r2SCAN meta-GGA run on Y4HfSi3O14 in R-3m finished: ρ = 5.888 g cm⁻³, average nearest-neighbor distance ⟨d_NN⟩ = 1.911 Å, lattice parameter a = 6.930 Å, length of lattice vector c = 17.13 Å, average distance from the Si site to its 6 nearest neighbors = 1.827 Å